Calculated properties

one CH4 molecule on an unsupported monolayer of h-BN perforated by an 16-atom pore with the four-ring pyrene geometry and 10 singly H-capped rim atoms (the two faces of the relaxed defect are inequivalent, one labelled upper) was studied in RPBE-D3(0) on r²SCAN+rVV10 geometries (remark: r2SCAN+rVV10 missed its lab check on the few such cases measured; the top lies outside the opening, and another way may avoid it; partly strain, at r2SCAN+rVV10's lattice constant), where its barrier to pass through the sheet from its physisorption well on the way in from above equals 0.046 eV.